Calculated properties

When Pb substituting for Al (next to 8 Al and 4 Ta) in TiTaAl6 [P4/mmm] (1 in 24) is calculated with DFT (r2SCAN) (remark: doubtful: it includes the strain energy of another functional's geometry), the substitutional energy is 2.57 eV.